Computed values

Calculations on the aqueous cleavage of the Si-C bond of Si(OH)3-CH3 (a cluster model of a low-k organosilicate) by water (6 further explicit waters, in pure water, dissociative path) with ωB97M-V/SMD//B3LYP-D4 (remark: this method missed its lab check; no saddle was found, so a constrained structure stands in for it) yield an electronic energy change from the separated reactants to the second transition state, in which a new Si–O bond is formed of 93.7 kJ mol⁻¹. With ωB97M-V/SMD//B3LYP-D4, we obtain for wet-chemical Ge-Si bond oxidation in SiGe (Ge(OH)₃-SiH₃ cluster) by aqueous H₂O₂ containing NH₃ (3 additional explicit water molecules, 1 M preassociated etchant, stepwise oxidation) (remark: this method missed its lab check; no saddle was found, so a constrained structure stands in for it) an electronic energy of TS2 (Ge-Si bond cleavage) relative to the separated reactants of -43.3 kJ mol⁻¹. Calculations on Ga-P bond breaking by H₃PO₄(aq) in GaP modeled as a Ga(OH)₂(H₂O)-PH₂ cluster (explicit solvation by 3 further H2O, 1 mol dm⁻³ etchant, mechanism in which the metal first coordinates the new ligand) with ωB97M-V/SMD//B3LYP-D4 (remark: this method missed its lab check; includes the metal's uptake of water; the metal may hold too few waters) yield an electronic energy of the hydrogen-transfer transition state (TS2) referenced to the infinitely separated reactants of -41.2 kJ mol⁻¹. Calculations on the aqueous cleavage of the Si-Si bond of Si(OH)-Si at a corner of a ten-atom cage cut from silicon and capped with H, as on a (111) face (a cluster model of silicon) by water (helped by H3PO4) (explicit solvation by 3 further H2O, 1 mol dm⁻³ etchant, by an associative mechanism) with ωB97M-V/SMD//B3LYP-D4 (remark: this method missed its lab check; no saddle was found, so a constrained structure stands in for it) yield a ΔE‡_elec (separated reactants → TS2, Si–Si bond rupture) of 56.4 kJ mol⁻¹.